Calculated properties

PET-OMat-S (machine-learned potential) gives a Mn<sub>P</sub><sup>×</sup> center in MnNiP<sub>2</sub>S<sub>6</sub> [C2, #5] (30-atom cell, from the pure elements) (remark: doubtful: it includes the strain energy of another functional's geometry) an energy of formation of -0.1 eV.

PBE gives HfPdBi [I4mm, #107] an average DOS within approximately ±0.2 eV of the Fermi level of 0.483 states/eV per atom, a Fermi-surface average of v<sub>F</sub> of 5.310 10⁵ m/s, a VRH shear modulus G of 24.95 GPa, a Young's modulus E in the Hill approximation of 68.18 GPa, an elastic tensor component C<sub>11</sub> of 138.4 GPa and an elastic tensor component C<sub>12</sub> of 70.37 GPa.

revPBE gives a V<sub>Pt</sub><sup>×</sup> center in a sheet of platinum disulfide (PtS<sub>2</sub>) (36-atom cell) an EA of 5.6 eV.

PBE gives a Nb<sub>Ti</sub> center (site 1 of 2) in ZrTi<sub>3</sub>O<sub>8</sub> [C222, #21] (1 in 9) (remark: doubtful) a net magnetic moment of the simulation cell (spin only) of 0.333 μ_B and a largest on-site spin moment of 0.049 μ_B.

PET-MAD-S 1.6+D3(BJ) (machine-learned potential) gives In<sub>2</sub>SeS [R3m, #160] a lowest zone-center optical phonon frequency (negative if imaginary) of 20.51 cm^-1.

r²SCAN gives RhSn(001) [P2<sub>1</sub>3, #198] (7.7 Å film) a work function of 4.5 eV.

PET-OMat-S (machine-learned potential) predicts that a (10-10)-oriented surface of gallium nitride (GaN) (5.6 Å film) has a specific surface energy of 1.4 J/m².

rVV10 predicts that a sheet of SnSiTe [P4/nmm] (2 layers) has a cleaving energy of 0.5 J/m².

PBE0@PBE gives the (11-20) surface of AlHfN2F [P-6m2] (11.6 Å film) an EA of 2.7 eV.

PBE predicts that a Ge<sub>Sb</sub> center in A7 antimony (3.12% Ge) has a lattice parameter along the a axis of 4.343 Å, a cell length c of 11.55 Å, an average distance from the dopant site to its 3 nearest neighbors of 2.803 Å and a change in average atomic volume of -1.035 %.

PBE0@PBE predicts that a neutral Ge interstitial in Si5GeN8 [Pm] (28-atom cell) has a calculated largest gap near E<sub>F</sub> of 2.918 eV and a calculated electronic gap between occupied and empty levels of 2.183 eV.

MACE-MPA-0+D3(BJ) (machine-learned potential) predicts that ferroelectric lithium tantalate(11-20) [R3c, #161] (5.2 Å film) has a specific surface energy of 1.3 J/m².

PBE0@PBE gives a V<sub>O</sub><sup>×</sup> center (site 1 of 6) in Hf<sub>3</sub>ZrO<sub>8</sub> [Amm2, #38] (24-atom cell) a calculated largest gap near E<sub>F</sub> of 3.662 eV and a calculated electronic gap between occupied and empty levels of 2.914 eV.

HSE06 predicts that S substituting for O in Mn3O4 [I41/amd] (1 in 16) (remark: not the ground state) has a calculated largest gap near E<sub>F</sub> of 1.599 eV, a calculated electronic gap between occupied and empty levels of 1.599 eV, a net magnetic moment of the simulation cell (spin only) of 52 μ_B and a largest on-site spin moment of 4.100 μ_B.

PET-OMAD-S (machine-learned potential) predicts that the (001) surface of SnF2 [P41212] (19.3 Å film) has a specific surface energy of 0.2 J/m².

PW91 gives a (010)-oriented surface of tantalum pentoxide (Ta<sub>2</sub>O<sub>5</sub>) [Cmmm, #65] (19.5 Å film) an ionisation energy of 5.4 eV.

PBEsol gives a 2D form of SrBiS<sub>2</sub>F an ionisation energy of 5.1 eV.

rev-vdW-DF2 predicts that V substituting for Pb in TiPbS2Se2 [P3m1] (1 in 4) (remark: doubtful) has a cell length c of 11.93 Å.

PBE predicts that a (110) film of GaP (about 10 Å thick, with Sb for the outermost P) has a work function of 4.0 eV.

LDA gives Ti<sub>3</sub>InO<sub>6</sub> [R3, #146] a calculated E<sub>g</sub> of 0.0 eV.

LDA gives the (100) surface of RuGa3 [P42/mnm] (12.8 Å film) a work function of 4.5 eV.

r²SCAN predicts that a (11-20)-oriented surface of magnesium silicon nitride (MgSiN<sub>2</sub>) [P3m1, #156] (7.8 Å film) has an EA of 2.9 eV.

PBE predicts that Hf<sub>2</sub>Nb<sub>3</sub>CN<sub>4</sub> [Immm, #71] has an E<sub>f</sub> of -1.2 eV per atom.

PW91 predicts that a (11-20)-oriented surface of titanium arsenide (TiAs) [P6<sub>3</sub>/mmc, #194] (7.3 Å film) has an average DOS within approximately ±0.2 eV of the Fermi level of 0.849 states/eV per atom.